crystal  symmetry  theory  remark  mean electron mass [electron masses]
Li2SnGeS4  Cm  mBJ  -  0.63
CaPb4Se3S2  Cm  DFT-PBEsol  doubtful  0.22
CaCdOTe  P63mc  DFT-r2SCAN  -  0.23
ZrAs2O6F2  P-3m1  GAM  -  0.65
ZnAlPO  Pca21  DFT-PBEsol  -  0.22
Ca2Al3InO8 (calcium aluminum indium oxide)  Pm  DFT-PBEsol  -  0.41
KBaSeI  P4/mmm  DFT-PBEsol  doubtful  0.45
SrCuBiS3 (strontium copper bismuth sulfide)  Cmcm  DFT-PBEsol  doubtful  0.39
Bi3AsO4F4  P1  r²SCAN+D3(BJ)  -  0.68
Y2ScInN4 (yttrium scandium indium nitride)  I4/mmm  DFT-PBEsol  -  0.14
MgCd2ZnTe4 (magnesium cadmium zinc telluride)  Pmm2  DFT-PBEsol  -  0.09
La2InFeO6 (lanthanum indium iron oxide)  R-3  DFT-HSE06  not the ground state  1.69
K2NaAuO (potassium sodium gold oxide)  P4/mmm  DFT-r2SCAN  -  0.37
ZnAlPS  R3m  mBJ  -  0.41
LaBiO2S  I4mm  DFT (LDA)  -  0.33
Sr2Mg3O5  Immm  HISS  -  0.51
BeCdZn2Se4 (beryllium cadmium zinc selenide)  R3m  DFT-PBEsol  -  0.11
AgZnNO4  I-4  v2-sregTM  -  0.40
Na2Li2Cl3Br  P4/mmm  LDA (VWN)  -  0.38
Sb2S2Te  R3m  r²SCAN+rVV10  -  0.57
MgAl2Se4 (magnesium aluminum selenide)  I-4  DFT-r2SCAN  -  0.33
CsRbLi4F6 (cesium rubidium lithium fluoride)  Cmmm  DFT-PBEsol  -  0.55
K2NaYI6 (potassium sodium yttrium iodide)  R3  DFT-r2SCAN  doubtful  2.73
Ba2LuPO6  Fm-3m  DFT-r2SCAN  -  0.42